DFT results

## Sc4La (space group I4/mmm), under uniaxial strain of +2.4% in the [001] direction, other dimensions fixed
AM05 results
density of states within about 0.2 eV of the Fermi level: 1.909 states/eV per atom